Calculated properties

[transition-state theory on HSE06-D3(BJ)//r²SCAN+rVV10] GaN(0001) with 75% of the surface Ga atoms bearing OH and 25% bearing H2O, reaction OH* + aniline → NHPh* + H2O, 1.05 nm² cell, gas at 10 Pa (remark: r2SCAN+rVV10 missed its lab check on sticking probabilities; other bonds change too; the polar slab has an unscreened field; the slab has a lower form): Arrhenius activation energy of the reaction from the adsorbed state (250 °C) = 1.00 eV, log10 of the rate constant of the reaction from the adsorbed state in s⁻¹ (250 °C) = 0.4, log10 of the reverse rate constant in s⁻¹ (250 °C) = 5.4, log10 of the reaction probability per collision (250 °C) = -10.7
[r²SCAN+rVV10] (2,4-dimethylpentadienyl)(ethylcyclopentadienyl)ruthenium adsorbed on bare RuO2(110), coverage 0.85 per nm², intact (remark: this method missed its lab check; the slab's magnetism is unchecked; the slab's magnetism is probably much exaggerated): adsorption energy (negative if bound) = -1.95 eV
[r²SCAN-D4//ωB97X-D3(BJ)] gas-phase dissociation ZnEt(OSiH3) → ZnEt + SiH3O (remark: not checked against measurements): bond dissociation energy at 0 K = 4.43 eV
[RPA+rSE@PBEsol//r²SCAN+rVV10] HfCl4 adsorbed on Si0.5Ge0.5(100)-(2×1), with one H on each dimer atom, coverage 0.82 per nm², intact (remark: not checked against measurements; one random arrangement of the alloy): adsorption energy (negative if bound) = -0.61 eV
[transition-state theory on r²SCAN+rVV10 with rev-vdW-DF2's prefactor] a single Cu adatom on bare β-Mo2N(001) (remark: this method missed its lab check on barriers; the slab's magnetism may be an artefact): rate per path of hopping in the easiest direction (25 °C) = 4.2e-05 s⁻¹, rate per path of hopping in the easiest direction (100 °C) = 0.13 s⁻¹, rate per path of hopping in the easiest direction (250 °C) = 1300 s⁻¹, rate per path of hopping in the easiest direction (400 °C) = 210000 s⁻¹
[r²SCAN+rVV10] amorphous Ta2O5 with 4.7 OH per nm², reaction O-H* + HfCp(OMe)3 → O-Hf(C5H5)(OMe)2* + MeOH (HfCp(OMe)3 = (cyclopentadienyl)trimethoxohafnium), 1.27 nm² cell (remark: one patch of a glass that a learned potential made; the slab has a lower form): H-O distance at the transition state (a bond that the reaction forms) = 1.23 Å, Hf-O distance at the transition state (a bond that the reaction forms) = 2.16 Å, O-H distance at the transition state (a bond that the reaction breaks) = 1.18 Å, Hf-O distance at the transition state (a bond that the reaction breaks) = 2.10 Å, lower bound on the transition state's imaginary frequency = 897 cm-1
[HSE] 6.25 cat% La-doped t-ZrO2 (P42/nmc) with charge-compensating vacancies on 1.56% of the oxygen sites and dopants filling, one after another, neighboring cation layers normal to the polar-phase b axis, stress-free, Zr30La2O63 cell (remark: not checked against measurements; the tetragonal cell is distorted, and is tetragonal only on average): mean optical permittivity = 4.68
[rev-vdW-DF2//r²SCAN+rVV10] HfCl4 on the fluorinated (001) surface of monoclinic ZrO2 carrying 7.5 bridging F atoms per nm², coverage 0.93 per nm², intact (remark: not checked against measurements): adsorption energy (negative if bound) = -1.97 eV